First-principles data

one-shot HSE06 on r2SCAN+rVV10 orbitals and geometries gives a substrate-free Hf₀.₅Zr₀.₅O₂ film with a thickness of 8 cation layers, cut parallel to the (101) plane of the polar Pca21 crystal (slab with 1 additional O per side in a 37 Å² cell forming surface peroxide, c as the polar axis, Hf planes alternating with Zr planes) (remark: this method missed its lab check; it may have no barrier to the lower form; only metastable; the k-mesh can miss a band edge) a depth of the bulk valence band maximum below the vacuum level of the positive polar face of 7.04 eV and an ionization energy (IE) from the bulk VBM at the face with negative polarization charge of 9.26 eV. one-shot HSE06 on r2SCAN+rVV10 orbitals and geometries gives a free-standing (101) film of 8 cation layers cut from monoclinic (P21/c) ZrO2 (with 2 H2O taken up on each face per 42 Å² cell) (remark: not checked against measurements; sensitive to the arrangement of H; the k-mesh can miss a band edge) an E_vac − E_VBM averaged over both surfaces of 7.93 eV, an average electron affinity (EA) of the top and bottom surfaces of 2.18 eV and a theoretical bandgap (counting any surface states) of 5.75 eV. HSE06 on r2SCAN+rVV10 geometries gives a free-standing (100) slab of monoclinic (P21/c) HfO₂ with 6 cation layers (surface substitution 3 O → 2 N, coverage 1 per 27 Å² on each side) (remark: this method missed its lab check; the k-mesh can miss a band edge) an IP (bulk VBM, average of both sides) of 6.55 eV.